First-principles data

## dimerized Si(100) (2×1) fully covered by NH2/H pairs, one per dimer, with the NH2 groups in line along one side of the row, F atom (in F4S, which has no bond to the surface; bonded to S; one of 2 alike) of reacted SF6 (split into F4S (with no bond to the surface) and 2 × F (on Si)), adsorbate coverage of 0.85 per nm²
r²SCAN ΔSCF on r²SCAN+rVV10 geometries results
remark: its lab check passed, but had no case like this; other products may be lower; less sure, as electrons probably drifted into a level that the hole pulls down
core-level F 1s binding energy (from the vacuum level of the adsorbate-free surface, calibrated to one measured line): 692.41 eV

## hydroxylated anatase TiO2(001) at a terminal OH coverage of 4.7 nm⁻², F atom (bonded to Ti of the surface) of intact adsorbed ClF3, adsorbate coverage of 0.78 per nm²
HSE06 ΔSCF on r²SCAN+rVV10 geometries results
remark: its lab check passed, but had no case like this; the real surface's full reconstruction is left out; partly dissociated, with a bond stretched by over 18%
core-level F 1s binding energy (from the vacuum level of the adsorbate-free surface, calibrated to one measured line): 689.77 eV

## fluorinated β-Ga2O3(010) (terminal F 2.9 nm⁻², bridging F 8.7 nm⁻²), surface F atom (bonded to Ga, and to Si of the adsorbate; 0.1 Å below the adsorbate-free surface's top heavy atom) beside reacted SiMe3Cl (split into C3H9Si (on F) and Cl (on Ga)), adsorbate coverage of 0.73 per nm²
PBEsol ΔSCF on r²SCAN+rVV10 geometries results
remark: its lab check passed, but had no case like this; the surface is metastable, as it has a lower form; other products may be lower
core-level F 1s binding energy (from the vacuum level of the adsorbate-free surface, calibrated to one measured line): 692.73 eV

## bare α-Al2O3(1-102), F atom (bonded to Al of the surface; accepting an H bond from O) of reacted HF (split into F (on Al) and H (on O)), coverage 0.82 per nm²
HSE06 ΔSCF on r²SCAN+rVV10 geometries results
remark: its lab check passed, but had no case like this; other products may be lower
core-level F 1s binding energy (from the vacuum level of the adsorbate-free surface, calibrated to one measured line): 689.60 eV

## GaAs(110), with one OH on each top Ga and one H on each top As, F atom (in F5W; bonded to W; F-W 1.85 Å; one of 4 alike) of the adsorbed product of the step O-H* + WF6 → O-WF5* + HF, coverage 0.74 per nm²
PBEsol ΔSCF on r²SCAN+rVV10 geometries results
remark: its lab check passed, but had no case like this; the surface is metastable, as it has a lower form; the product may have lower forms; less sure, as electrons probably drifted into a level that the hole pulls down
core-level F 1s binding energy (from the vacuum level of the adsorbate-free surface, calibrated to one measured line): 690.36 eV

## amorphous HfO2 with 6.7 F per nm², F atom (bonded to W; one of 3 alike) of intact adsorbed WF6, coverage 0.84 per nm²
r²SCAN ΔSCF on r²SCAN+rVV10 geometries results
remark: its lab check passed, but had no case like this; one small patch, and a learned potential made the glass; the surface is metastable, as it has a lower form; a bond of the surface opens
core-level F 1s binding energy (from the vacuum level of the adsorbate-free surface, calibrated to one measured line): 690.81 eV

## TiN(111), with a full layer of NH in the places of the next N, F atom (bonded to C; one of 6 alike) of intact adsorbed hexafluoroacetylacetone (enol), coverage 1.08 per nm²
r²SCAN ΔSCF on r²SCAN+rVV10 geometries results
remark: its lab check passed, but had no case like this; an idealized termination; a bond of the surface opens
core-level F 1s binding energy (from the Fermi level, calibrated to one measured line): 688.21 eV

## bare Cu(111), F atom (bonded to 3 Cu of the surface) of the adsorbed product of the step MoF6 → MoF5* + F*, coverage 1.14 per nm²
PBEsol ΔSCF on r²SCAN+rVV10 geometries results
remark: its lab check passed, but had no case like this; may be in another magnetic state; the product may have lower forms
core-level F 1s binding energy (from the Fermi level, calibrated to one measured line): 682.94 eV

## bixbyite-phase Y2O3 (111) surface after fluorination (3.1 × 10¹⁴ bridging F atoms/cm²), surface F atom (bonded to 3 Y; 0.3 Å above the adsorbate-free surface's top heavy atom) beside reacted SiMe3Cl (split into C3H9Si (on O) and Cl (on Y)), adsorbate coverage of 0.52 per nm²
r²SCAN ΔSCF on r²SCAN+rVV10 geometries results
remark: its lab check passed, but had no case like this; other products may be lower
core-level F 1s binding energy (from the vacuum level of the adsorbate-free surface, calibrated to one measured line): 688.27 eV

## amorphous SiO2 on amorphous InGaZnO4 (model 2), added F atom (bonded to 1 Si at 1.61 Å; 2.1 Å into the amorphous SiO2 from the interface) at an O vacancy with added 2 F (charge 0; 1.8 Å into the amorphous SiO2 from the interface) in a stack
PBEsol ΔSCF on HSE06 geometries results
remark: atoms' shifts narrowly missed their lab check; one small model of the interface
core-level F 1s binding energy (from the valence band maximum of amorphous InGaZnO4, calibrated to one measured line): 684.94 eV

## AlN(10-10) with one NH2 on each surface Al atom and one H on each surface N atom, F atom (bonded to Al of the surface; accepting an H bond from N) of reacted WF6 (split into F5H2NW (with NH2 from the slab, on N) and F (on Al)), adsorbate coverage of 1.08 per nm²
HSE06 ΔSCF on r²SCAN+rVV10 geometries results
remark: its lab check passed, but had no case like this; other products may be lower
core-level F 1s binding energy (from the vacuum level of the adsorbate-free surface, calibrated to one measured line): 688.95 eV

## bare Ta(110), F atom (bonded to 3 Ta of the surface; one of 3 alike) of reacted ClF3 (split into Cl (on Ta) and 3 × F (on Ta)), coverage 0.81 per nm²
r²SCAN ΔSCF on r²SCAN+rVV10 geometries results
remark: its lab check passed, but had no case like this; other products may be lower
core-level F 1s binding energy (from the Fermi level, calibrated to one measured line): 685.46 eV

## nitrided GeO2/Ge(001), added F atom (bonded to 1 Ge at 1.75 Å; 0.3 Å into the Ge from the interface) at a Ge dangling bond (backed by three Ge) with added F (charge 0; 0.7 Å into the Ge from the interface) in a stack
r²SCAN ΔSCF on HSE06 geometries results
remark: atoms' shifts narrowly missed their lab check; one small model of the interface
core-level F 1s binding energy (from the valence band maximum of Ge, calibrated to one measured line): 684.19 eV

## Si4O5N2 on Si(001), added F atom (bonded to 1 Si at 1.70 Å; 0.9 Å into the Si from the interface) at a regular Si-Si bond with added F (charge -1; 1.0 Å into the Si from the interface) in a stack
r²SCAN ΔSCF on HSE06 geometries results
remark: atoms' shifts narrowly missed their lab check; one small model of the interface; atoms move off their sites; a bond of the stack has broken
core-level F 1s binding energy (from the valence band maximum of Si, calibrated to one measured line): 683.27 eV

## bare GaN(10-10), F atom (bonded to Mo; F-Mo 1.82 Å; one of 2 alike) of intact adsorbed MoF6, coverage 1.01 per nm²
r²SCAN ΔSCF on r²SCAN+rVV10 geometries results
remark: its lab check passed, but had no case like this; less sure, as electrons probably drifted into a level that the hole pulls down
core-level F 1s binding energy (from the vacuum level of the adsorbate-free surface, calibrated to one measured line): 689.95 eV

## O-covered Ir(111) (0.25 ML, fcc sites, 2×2), F atom (bonded to C; one of 2 alike) of intact adsorbed CF3, adsorbate coverage of 0.98 per nm²
RPBE ΔSCF on r²SCAN+rVV10 geometries results
remark: its lab check passed, but had no case like this; a bond of the surface opens
core-level F 1s binding energy (from the Fermi level, calibrated to one measured line): 686.70 eV

## bare (110)-oriented tungsten surface, F atom (in F3W; bonded to W) of the adsorbed product of the step WF4* → WF3* + F* (earlier: WF6 dissociates at its bond to F, then the fragment gives F to the face), adsorbate coverage of 0.88 per nm²
PBEsol ΔSCF on r²SCAN+rVV10 geometries results
remark: its lab check passed, but had no case like this; the product may have lower forms
core-level F 1s binding energy (from the Fermi level, calibrated to one measured line): 683.53 eV

## Al2O3 on (110)-oriented In0.5Ga0.5As, added F atom (bonded to 1 Ga at 1.92 Å; 2.9 Å into the In0.5Ga0.5As from the interface) at an As dangling bond (backed by two Ga and one In) with added F (charge -2; 1.7 Å into the In0.5Ga0.5As from the interface) in a stack
PBEsol ΔSCF on HSE06 geometries results
remark: atoms' shifts narrowly missed their lab check; one small model of the interface; the alloy is an ordered stand-in; the passivant doesn't stay bonded at the defect; the defect has rebonded away from its first site
core-level F 1s binding energy (from the valence band maximum of In0.5Ga0.5As, calibrated to one measured line): 683.34 eV

## wurtzite ZnO(10-10) face after fluorination to 11.9 F atoms per nm², surface F atom (bonded to 3 Zn; 1.3 Å below the adsorbate-free surface's top heavy atom) beside reacted MoF6 (split into F5MoO (with O from the slab, on Zn) and F (on Zn)), adsorbate coverage of 0.75 per nm²
PBEsol ΔSCF on r²SCAN+rVV10 geometries results
remark: its lab check passed, but had no case like this; the surface is metastable, as it has a lower form; other products may be lower
core-level F 1s binding energy (from the vacuum level of the adsorbate-free surface, calibrated to one measured line): 691.23 eV

## hydroxylated α-quartz SiO2(10-10) with 7.6 vicinal silanol groups per nm², F atom (in F5W; bonded to W; accepting an H bond from O; one of 5 alike) of the adsorbed product of the step O-H* + WF6 → O-WF5* + HF, adsorbate coverage of 0.76 per nm²
HSE06 ΔSCF on r²SCAN+rVV10 geometries results
remark: its lab check passed, but had no case like this; the product may have lower forms
core-level F 1s binding energy (from the vacuum level of the adsorbate-free surface, calibrated to one measured line): 692.17 eV

## Si0.75Ge0.25(110)/SiO2 heterostructure with the Si0.75Ge0.25 epitaxially strained to Si, added F atom (bonded to 1 Si at 1.60 Å; 0.5 Å into the amorphous SiO2 from the interface) at a Si dangling bond (backed by three Si, a centre of the Pb family) with added F (charge 0; 0.1 Å into the Si0.75Ge0.25 from the interface) in a stack
r²SCAN ΔSCF on HSE06 geometries results
remark: atoms' shifts narrowly missed their lab check; one small model of the interface
core-level F 1s binding energy (from the valence band maximum of Si0.75Ge0.25, calibrated to one measured line): 685.07 eV

## clean In2O3(111) (bixbyite, space group Ia-3), F atom (bonded to C; one of 6 alike) of intact adsorbed hexafluoroacetylacetone (enol), adsorbate coverage of 0.56 per nm²
HSE06 ΔSCF on r²SCAN+rVV10 geometries results
remark: its lab check passed, but had no case like this
core-level F 1s binding energy (from the vacuum level of the adsorbate-free surface, calibrated to one measured line): 692.86 eV

## bare In0.5Ga0.5As(110), F atom (bonded to Ga of the surface) of reacted SF6 (split into F3S (with no bond to the surface), F (on In), F (on As) and F (on Ga)), coverage 0.69 per nm²
r²SCAN ΔSCF on r²SCAN+rVV10 geometries results
remark: its lab check passed, but had no case like this; the alloy is an ordered stand-in; other products may be lower
core-level F 1s binding energy (from the vacuum level of the adsorbate-free surface, calibrated to one measured line): 688.99 eV

## clean cubic TaN(100) in a distorted geometry, F atom (bonded to Ta of the surface; one of 2 alike) of reacted CF2 (split into C (on N and Ta) and 2 × F (on Ta)), adsorbate coverage of 0.65 per nm²
r²SCAN ΔSCF on r²SCAN+rVV10 geometries results
remark: its lab check passed, but had no case like this; the thin slab distorts; the surface is metastable, as it has a lower form; the slab is probably too thin, so it may be 0.4 eV off; other products may be lower
core-level F 1s binding energy (from the Fermi level, calibrated to one measured line): 684.27 eV